Simulation summary

rutile chromium dioxide (P4₂/mnm), (100)-oriented surface, O-terminated, with Cr beneath / DFT-r2SCAN / outer atoms move out from slab middle (O) 0.05 Å
Rb₂AgAsS₄ (P1̄), (010)-oriented surface, Rb-terminated, with S beneath / r2SCAN+rVV10 / outer atoms move out from slab middle (Rb) -0.28 Å
K₄P₂S₆·4H₂O (P2₁/c), (010)-oriented surface, K-terminated, with KS beneath / DFT-r2SCAN / outer atoms move out from slab middle (K) -0.44 Å
Cs2NaInF6 (Fm-3m), (100) surface, ending in half a plane of Cs over F / DFT-r2SCAN / outer atoms move out from slab middle (Cs) -0.09 Å
BaSn₂O₃ (C2/c), (010)-oriented surface, Ba-terminated, with O beneath / DFT-r2SCAN / outer atoms move out from slab middle (Ba) -0.25 Å
ditantalum silicide (I4/mcm), (100)-oriented surface, terminated by half a layer of Si, with Ta beneath / DFT-r2SCAN / outer atoms move out from slab middle (Si) -0.05 Å
TiTa₅C₄ (C2/m), (100)-oriented surface, Ta₂C-terminated, with TiTaC₂ beneath / DFT-r2SCAN / outer atoms move out from slab middle (Ta) -0.10 Å / outer atoms move out from slab middle (C) 0.12 Å
Ca2Fe9O13 (C2/m), (001) surface, ending in half a plane of O over Fe / DFT-r2SCAN / outer atoms move out from slab middle (O) -0.23 Å
Ta₂NbO₇F (Cmmm), (110)-oriented surface, terminated by half a layer of F, with O beneath / DFT-r2SCAN / outer atoms move out from slab middle (F) 0.51 Å
La₃Pd₄Si₄ (Immm), (010)-oriented surface, La₃Pd₄Si₄-terminated, with La₃Pd₄Si₄ beneath / DFT-r2SCAN / outer atoms move out from slab middle (Pd) -0.22 Å
1T-niobium ditelluride, (0001)-oriented surface, Te-terminated, with Nb beneath / r2SCAN+rVV10 / outer atoms move out from slab middle (Te) -0.01 Å
Cd3Zn2TeSe4 (Imm2), (100) surface, ending in Cd3Zn2TeSe4 over Cd3Zn2TeSe4 / r2SCAN+rVV10 / outer atoms move out from slab middle (Zn) -0.67 Å / outer atoms move out from slab middle (Te) 0.63 Å